compound; space group; system; functional; remark; result
LiAsF6; R-3; uniaxial strain ∥ [11-20]: -3%; PET-OMAD-S (machine-learned potential); -; "strain energy 0.997 meV atom⁻¹; applied uniaxial stress (σ > 0 for tension) -0.893 GPa"
WMoSi4; C2/m; uniaxial strain ∥ [001]: -1.5%; GGA-PBEsol; -; cell volume per atom 13.2 Å³/atom
CdZnGeO4; Pmc21; at 4 GPa; GGA-PBE; -; calculated energy band gap 0.94 eV
EuPd2Sn2; P4/nmm; (100) biaxial strain, ε = +0.75%; GGA-PBEsol; -; net spin moment 1.38 Bohr magnetons per atom
RuCuAl4; P2_1/m; +3% strain along [001], no Poisson relaxation; r²SCAN; -; D(E) averaged from about 0.4 eV below to about 0.4 eV above E_F 0.392 states/eV per atom
TaSiC2; P3m1; -; PET-OMAD-S (machine-learned potential); -; min. optical phonon freq. at Γ (imag. as negative) 47.20 cm-1
zinc-blende GaSb; F-43m; -; PBE+D3(BJ); -; cell volume per atom 29.2 Å³/atom
B2PN; -; two-dimensional (2D) nanosheet, ε_biax = -1.5% in plane; r²SCAN; -; min. optical phonon freq. at Γ (imag. as negative) 24.52 cm-1
alpha-Si3N4; P31c; (0001) biaxial strain, ε = -1.6%; GGA-PBEsol; -; out-of-plane strain ε_⊥ for the (0001) orientation 0.978 %
Pt2NiCu3; Cm; (001)-plane biaxial strain: -3%, cell clamped out of plane; GGA-PBEsol; -; calculated energy band gap 0.00 eV
TiTaNbN3; Imm2; (010) biaxial strain, ε = +3.6%; r²SCAN; -; "maximum distance from Ta to its first-shell neighbors 2.241 angstrom; out-of-plane strain ε_⊥ for the (010) orientation -1.571 %"
SnGe; P6_3mc; -; MS2; doubtful: it includes the strain energy of another functional's geometry; ΔE_f 0.04 eV per atom
PbSnO2Se; P4/mmm; -; SevenNet-l3i5 (machine-learned potential); -; min. optical phonon freq. at Γ (imag. as negative) -157.1 cm-1
Zn2GaAl3O8; Cm; -; GGA-PBEsol; -; cell volume per atom 10.1 Å³/atom
FeCoS2; Imm2; -; MACE-MPA-0 (machine-learned potential); -; cell volume per atom 12.6 Å³/atom
Pb2HfZrO6; Fm-3m; -; PBE0@PBE; -; calculated minimum direct band gap 4.187 eV
Mg3CdZn2O6; Cm; (001) biaxial strain, ε = +2.4%; PBEsol+D3; -; cell volume per atom 12.6 Å³/atom
Ga2PAs; F-43m; -; WC; doubtful: it includes the strain energy of another functional's geometry; ΔE_f -0.34 eV per atom
Co2Ni2GeSi3; Pm; (001) biaxial strain, ε = +0.8%; GGA-PBE; -; cell volume per atom 12.5 Å³/atom
InGa2N3; Cmc21; -; SevenNet-l3i5 (machine-learned potential); -; ΔE_f -0.31 eV per atom
ZrPtS4; P2/m; -; rev-vdW-DF2; -; m_e* 0.42 m0
PbSn; Pm-3m; -; r²SCAN+rVV10; doubtful; "average v_F 12.33 10⁵ m/s; E − E(P4/mmm) -19.79 meV atom⁻¹"
PtSnWS6; P3m1; -; DFT-LDA; -; calculated energy band gap 0.00 eV
TiMoP; Pmn2_1; -; GGA-PBEsol; -; maximum distance from Ti to its first-shell neighbors 2.755 angstrom